DFT results

When Cl substituting for Mo at the coincidence interface of tetragonal MoSi2(110) with TiN(001) (one solute atom per 1.06 nm², matched at 6:12 surface cells, rotated by 1.7°, TiN strained by 2.7% and -3.8%) is calculated with r2SCAN (remark: not checked against measurements; an idealized interface, with no sites tried inside the TiN; the solute relaxes over 1 Å off that site), the segregation energy from a substitutional site in bulk MoSi2 (negative if bound) (most stable site) is -4.69 eV.
We ran ωB97M-V/SMD//B3LYP-D4 on the aqueous cleavage of the Sn-O bond of Sn(OH)3-OZn(OH)(H2O)2 (a cluster model of an oxide of In, Ga, Zn or Sn, such as IGZO or ITO) by HF with H3O⁺ (3 further explicit waters, etchant at 1 mol/L, its parts already together, a path on which the metal first binds the new group) (remark: this method missed its lab check; includes the metal's uptake of water; the metal may hold too few waters; forms with a further bridge, which can be much lower, were left out) and found that its Gibbs energy of the product complex relative to the separated reactants (25 °C) is -182.6 kJ/mol.
We ran r²SCAN+rVV10 on a bilayer of GaSe-type GaInSe2 (Se-Ga-In-Se from the bottom) on GaSe-type GaInSe2 (Se-In-Ga-Se from the bottom) sliding from AbbA BccB to AbbA CaaC stacking (sites lettered from the bottom, anions in capitals) (remark: not checked against measurements) and found that its sliding barrier per area is 1.327 meV/Å², its 2D elastic constant C11 of one layer is 68.9 N/m and its 2D elastic constant C12 of one layer is 18.4 N/m.
We ran r²SCAN+rVV10 on Mg-Hf co-doped wurtzite AlN with 16.7% Mg and 16.7% Hf on the cation sites ((0001) film at 0% biaxial strain, one quasi-random Al32Mg8Hf8N48 cell, uniform polarization reversal through the layered hexagonal structure) (remark: not checked against measurements) and found that its switching barrier is 254.7 meV per formula unit, its energy of the reversed state relative to the start, with the dopants left in place is -6.2 meV per formula unit and its spontaneous polarization (half the charge switched along c) is 116.4 μC/cm².
When the ligand transfer F* + SiCl(CH3)3 → Cl* + SiF(CH3)3, which hands Cl to a top Si atom (originally bonded to 3 N and 1 F) on (0001) surface of β-Si3N4 covered with 6.0 F/nm² and 6.0 NH/nm² (1.50 nm² cell) is calculated with transition-state theory on HSE06-D3(BJ)//r²SCAN+rVV10 (remark: r2SCAN+rVV10 missed its lab check on barriers), the log10 of the rate of crossing the barrier in s⁻¹ (from the gas at 1 Torr, per free site, 150 °C) is -24.4, the log10 of the rate of crossing the barrier in s⁻¹ (from the gas at 1 Torr, per free site, 250 °C) is -19.8, the log10 of the rate of crossing the barrier in s⁻¹ (from the gas at 1 Torr, per free site, 350 °C) is -16.6, the log10 of the rate constant of crossing the barrier in s⁻¹ (from the adsorbed state, 150 °C) is -18.4, the log10 of the rate constant of crossing the barrier in s⁻¹ (from the adsorbed state, 250 °C) is -12.8 and the log10 of the rate constant of crossing the barrier in s⁻¹ (from the adsorbed state, 350 °C) is -9.0.
We ran HSE06-D3(BJ)//r²SCAN+rVV10 on the ligand transfer F* + Ti(NMe2)4 → NMe2* + TiF(NMe2)3, which hands NMe2 to a top Li atom (originally bonded to 5 F) on LiF(100) facet (1.18 nm² cell) (remark: r2SCAN+rVV10 missed its lab check on barriers; a higher saddle may lie on the way; a lower path may exist; crowded by its periodic images; the saddle may be that of another motion) and found that its activation barrier (from the adsorbed state) is 1.98 eV, its transition-state energy (relative to the separated reactants) is 1.03 eV and its reverse barrier (from an intermediate) is 0.06 eV.
When a C atom (bonded to H, 2 C and Co; one of 5 alike) of intact adsorbed CoCp(CO)2 on pristine (0001) facet of α-phase Al2O3 (coverage 0.73 per nm²) is calculated with r²SCAN ΔSCF on r²SCAN+rVV10 geometries (remark: not checked against measurements), the core-level C 1s binding-energy shift (relative to C bonded to H, 2 C and Co in gaseous CoCp(CO)2) is 0.00 eV and the initial-state part of the C 1s shift (relative to C bonded to H, 2 C and Co in gaseous CoCp(CO)2) is 0.83 eV.
We ran r²SCAN+rVV10//rev-vdW-DF2 on the reaction Pt(CH2CHCH2)2(g) → Pt(s) + 2 CH2CCH2(g) + H2(g) (remark: this method missed its lab check, putting depositions too far uphill) and found that its electronic reaction energy is 2.03 eV, its reaction free energy with each gas at 1 bar (200 °C) is 0.21 eV, its reaction free energy with each gas at 1 bar (300 °C) is -0.10 eV and its reaction free energy with each gas at 1 bar (400 °C) is -0.41 eV.
When the aqueous oxidation of the Ge-Si bond of GeH2(OH)-SiH3 (a cluster model of SiGe) by H2SO5 (3 further explicit waters, etchant at 1 mol/L, its parts already together, an alternative to the lowest path found, one-step oxidation) is calculated with LC-ωPBE-D3(BJ)/SMD//B3LYP-D4 (remark: this method missed its lab check; ωB97M-V's barriers for Ge and SiGe are far above those from measured etch rates), the Gibbs energy barrier at 25 °C (largest rise from the reactants or any minimum reached first) is 100.8 kJ/mol.
When the reaction As-Se + H2 → As-H + H-Se of one molecule with one As-Se bond in amorphous phase of As2Se3 (at one 2.67 Å bond picked for a low transition state, with the attacked As bonded to 3 Se, and the leaving Se to 2 As at an angle of 108° to the bond) is calculated with transition-state theory on r²SCAN+rVV10 (remark: not checked against measurements; a learned potential made the glass; no tunnelling or back reaction), the log10 of the prefactor in s⁻¹ (including the zero-point term, 900 °C) is 12.1.
When initially bare CoSi2(111), ending in a Si-Co-Si trilayer, after adsorbing 0.9 I per nm² (1.10 nm² cell) is calculated with RPBE//r²SCAN+rVV10, the work function is 4.83 eV and the change in work function from the unmodified surface is -0.22 eV.
We ran r2SCAN on an O atom (bonded to 1 Ga and 2 Zn; 3.49 Å from the defect) at an O vacancy (charge +2; the missing O was bonded to 2 Ga and 1 Zn; nearest metals Ga at 3.0 Å, Zn at 3.0 Å, Ga at 3.0 Å, Ga at 3.0 Å and Ga at 3.7 Å) in Ga-Zn-O in the amorphous phase (Ga:Zn at. ratio 1:1) (remark: such values missed their lab check; a learned potential made the glass; includes a lasting rearrangement of the glass) and found that its quadrupole coupling C_Q of ¹⁷O is 5.57 MHz and its field-gradient asymmetry η is 0.40.
When the solute Sn on the (111) surface of rhodium (Rh) (Fm-3m, cubic) (unreconstructed, with the B step (close-packed, with a triangular microfacet), on the vicinal (332) surface with terraces 12.3 Å wide, one Sn per 8.0 Å of step) is calculated with PBEsol (remark: the same calculation in r2SCAN+rVV10 missed its lab check), the binding energy to the step (from its best terrace site to its best step site, positive if it gathers at steps) is 0.42 eV, the change in the step energy per length (on moving the Sn from the terrace to the step) is -52 meV/Å, the log10 of the ratio of its best step site's occupancy to its best terrace site's (dilute Boltzmann estimate at 25 °C) is 7.1, the log10 of the ratio of its best step site's occupancy to its best terrace site's (dilute Boltzmann estimate at 200 °C) is 4.5 and the log10 of the ratio of its best step site's occupancy to its best terrace site's (dilute Boltzmann estimate at 400 °C) is 3.1.
We ran r²SCAN+rVV10 on a Cl atom (bonded to Al; accepting an H bond from O; one of 3 alike) of intact adsorbed AlCl3 on AlN(0001) with its top Al layer fully capped by OH and H2O in a 3:1 ratio (coverage 1.00 per nm²) (remark: the slab has an unscreened polarization field; the surface is metastable, as it has a lower form; a bond of the surface opens) and found that its bond length Cl-Al is 2.30 Å, its hydrogen-bond length from H to its acceptor (accepted from O) is 1.89 Å and its height above the adsorbate-free surface's top heavy atom is 2.3 Å.
When SiH3SiH2 adsorbed on Si-terminated NiSi2(111) precovered with 9.5 Cl per nm² (1.15 nm² cell) is calculated with rev-vdW-DF2 (remark: this method missed its lab check on clean surfaces; the surface itself rearranges; the layer rearranges into a higher form than its reference, and a lower one may exist), the formation energy (against SiH4(g) and H2(g)) is 0.52 eV and the change in adsorption energy from the clean surface (positive if weaker) is 1.24 eV.
We ran HSE06 on r²SCAN geometries on an O atom (bonded to 1 In, 1 Ga and 1 Zn; 3.56 Å from the defect) at an O vacancy with one H 2.1 Å away (charge -1; as H on metal; the missing O was bonded to 2 In, 1 Ga and 1 Zn; the metals nearest to the vacant site are In at 1.3 Å, In at 2.1 Å, Ga at 2.3 Å, Zn at 2.7 Å and Ga at 3.4 Å) in a-InGaZnO4 (cooling rate 3 K/ps) (remark: such values missed their lab check; a learned potential made the glass; metals trap two of the electrons, and in HSE06 such forms are almost never as stable as charge +1) and found that its quadrupole coupling C_Q of ¹⁷O is 5.32 MHz.
We ran optB86b-vdW on r²SCAN geometries on a vanadium-on-Ti substitution in dititanium nitride (Ti2N) (P4_2/mnm, tetragonal) (rich limits set by the pure elements or spontaneous vacancies, ignoring other compounds) (remark: not checked against measurements) and found that its solution energy (Ti-rich, V from bulk V) is 0.65 eV and its solution energy (N-rich, V from bulk V) is -1.52 eV.
When an interstitial Au atom (Au_i) in alpha-aluminum fluoride (R-3c, rhombohedral) is calculated with r2SCAN (remark: a lower state may be missing; the spin is unsure), the unpaired electrons (charge +2) is 1, the unpaired electrons (charge +1) is 0.0, the unpaired electrons (charge 0) is 1, the local moment on the Au atom (charge +2, in its PAW sphere) is 0.70 μB and the local moment on the Au atom (charge 0, in its PAW sphere) is 0.44 μB.
When heavily Ti-doped In2O3 (Ia-3) with 1.56% substitution on the In sublattice (4.8×10²⁰ cm⁻³) (periodic array of neutral dopants, site beside 6 O, at the undoped r2SCAN lattice, site symmetry 2, no spin-orbit coupling) is calculated with r2SCAN (remark: not checked against measurements; another form is close in energy, and other methods may prefer it), the band velocity relative to the undoped band's (corrected for the array's band folding, at the Fermi surface) is 0.97, the spectral weight kept by the unfolded band (at the Fermi surface) is 98 %, the share of the band on Ti (at the Fermi surface) is 0.8 % and the share of the band on the replaced atom before doping (at the Fermi surface) is 0.9 %.
When the reaction Si-O + H2 → Si-H + H-O of one molecule with one Si-O bond in amorphous phase of Si4O5N2 (at one 1.65 Å bond picked for a low transition state and for a low product, with the attacked Si bonded to 2 O and 2 N, and the leaving O to 2 Si at an angle of 91° to the bond, with the molecule beside it, before it reacts) is calculated with r²SCAN+rVV10 (remark: a learned potential made the glass), the Bader charge of the attacked Si is 3.12 e, the Bader charge of the leaving O is -1.62 e, the Bader charge of the molecule's attacking H is -0.03 e and the Bader charge of the transferred H is 0.04 e.
When the reactant complex of the gas-phase abstraction W((CH3)3CN)2(N(CH3)2)2 + CH3 → W((CH3)3CN)2(CH3NCH2)(N(CH3)2) + CH4 (doublet) is calculated with ωB97X-D3(BJ), the C-H distance (bond that the reaction breaks) is 1.11 Å, the C-H Mayer bond order (bond that the reaction breaks) is 0.96, the C-H distance (bond that the reaction forms) is 3.12 Å and the C-H Mayer bond order (bond that the reaction forms) is 0.00.
We ran transition-state theory with Eckart tunneling on ωB97M-V//ωB97X-D3(BJ) on the gas-phase formation of TaH4I and SiH3I from TaH3I2 and SiH4 via ligand exchange (remark: not checked against measurements) and found that its log10 of the rate constant in cm³ molecule⁻¹ s⁻¹ (100 °C, high-pressure limit) is -24.1, its log10 of the rate constant in cm³ molecule⁻¹ s⁻¹ (200 °C, high-pressure limit) is -21.3, its log10 of the rate constant in cm³ molecule⁻¹ s⁻¹ (300 °C, high-pressure limit) is -20.0 and its log10 of the rate constant in cm³ molecule⁻¹ s⁻¹ (400 °C, high-pressure limit) is -19.2.
We ran r²SCAN with HSE06 band edges on an interstitial N atom (N_i) in ordered In0.25Al0.75As (P-43m, cubic) (an ordered alloy) (remark: a lower state may be missing; such peaks were too low in GaN) and found that its emission peak if radiative (electron capture at charge 0) is 0.67 eV.
We ran B2GP-PLYP-D3(BJ)//ωB97X-D3(BJ) on the gas-phase dissociative ionization e⁻ + Pt(CO)3(SMe2) → Pt(CO)3 + Me2S⁺ + 2 e⁻ (remark: not checked against measurements) and found that its thermochemical threshold energy at 0 K is 9.16 eV.